DFT results

Calculations on a Sb dopant on a Te site (Sb(Te)) (site 1 of 2) in ScInTe₂ in R3m, rhombohedral (sublattice concentration 1/14) with GGA-PBEsol yield an electronic density of states near the Fermi level (within about 0.4 eV) of 0.172 states/eV per atom. With HSE, we obtain for a Bi dopant on a Sn site (Bi(Sn)) in SnSbAs₂ in R3m, rhombohedral (25% Bi-doped) an electronic density of states near the Fermi level (within about 0.4 eV) of 0.304 states/eV per atom. Calculations on a Pt dopant on an Ag site (Pt(Ag)) in Ca₄AuAg₂ in R3̄m, rhombohedral (sublattice concentration 1/8) with SCAN+rVV10 yield an electronic density of states near the Fermi level (within about 0.4 eV) of 0.634 states/eV per atom. Calculations on Au substituting for Sn in A15 V3Sn in Pm-3n (1 in 8) with HSE yield an electronic density of states near the Fermi level (within about 0.4 eV) of 0.836 states/eV per atom. With r²SCAN, we obtain for AuCu₄Si in C2/m, monoclinic an electronic density of states near the Fermi level (within about 0.4 eV) of 0.325 states/eV per atom. Calculations on Ge substituting for C (next to 3 Ta and 3 V) in Ta3V2C5 in C2/m (1 in 15) with HISS yield an electronic density of states near the Fermi level (within about 0.4 eV) of 0.185 states/eV per atom. With HSE, we obtain for In substituting for Al in Mo3Co3Al2 in R32 (1 in 8) an electronic density of states near the Fermi level (within about 0.4 eV) of 0.576 states/eV per atom. Calculations on an Ir dopant on a Co site (Ir(Co)) (next to 9 Co and 3 Ni) in Co₃Ni₂Cu₂ in R3m, rhombohedral (16.7% Ir-doped) with GGA-PBEsol yield an electronic density of states near the Fermi level (within about 0.4 eV) of 1.052 states/eV per atom, a near-EF spin polarization of -50.86 %, a net magnetic moment of the simulation cell (spin only) of 10.54 μB and a highest spin magnetic moment among all atomic sites of 1.711 μB. Calculations on Ir substituting for Co (site 3 of 3) in TaCo3 in I4/mmm (1 in 24) with GGA-PBEsol yield an electronic density of states near the Fermi level (within about 0.4 eV) of 1.227 states/eV per atom. Calculations on a Sb dopant on an In site (Sb(In)) in rock-salt InAs in Fm3̄m, cubic (sublattice concentration 1/27) with optPBE-vdW (remark: doubtful) yield an electronic density of states near the Fermi level (within about 0.4 eV) of 0.444 states/eV per atom. With HSE, we obtain for a neutral native Te interstitial (Teᵢ) in In₂HgTe₂ in P1̄, triclinic (30-atom simulation cell) (remark: doubtful: a label or description may not fit the structure that was computed) an electronic density of states near the Fermi level (within about 0.4 eV) of 0.290 states/eV per atom. With HSE, we obtain for Hf₃Si₂ in P4/mbm, tetragonal an electronic density of states near the Fermi level (within about 0.4 eV) of 0.503 states/eV per atom. With vdW-DF2, we obtain for Si substituting for Ge in GaGeSb in P-3m1 (1 in 8) an electronic density of states near the Fermi level (within about 0.4 eV) of 0.183 states/eV per atom. With r2SCAN+SOC, we obtain for a neutral Sc vacancy (14-fold site) in Sc4IrCu2Zn in R-3m (32-atom cell) an electronic density of states near the Fermi level (within about 0.4 eV) of 0.627 states/eV per atom. With MS-B86bl, we obtain for In3SbTe2 in P-3m1 an electronic density of states near the Fermi level (within about 0.4 eV) of 0.351 states/eV per atom. Calculations on a neutral Ru vacancy in Cr2Ru in Fd-3m (24-atom cell) with r²SCAN yield an electronic density of states near the Fermi level (within about 0.4 eV) of 0.830 states/eV per atom.